{"formula": "half-Heusler TiNiSn", "case": "+2.25% equibiaxial strain in (001)", "xc": "PBE", "density ρ [g/cm³]": 6.899, "mean nearest-neighbor separation [Å]": 2.602, "distance from nickel to the closest atom in its first coordination shell [Å]": 2.602, "maximum first-shell bond length around nickel [Å]": 2.602, "(001) out-of-plane strain [%]": -1.459, "experiment": "unstrained TiNiSn (AgAsMg type, F-43m): density 7.14 g/cm³ (powder, X-ray density)"}
{"formula": "PdPtNi6", "sg": "Pmm2", "case": "spins alternating (100) planes", "xc": "PBEsol", "density ρ [g/cm³]": 11.75, "mean nearest-neighbor separation [Å]": 2.487}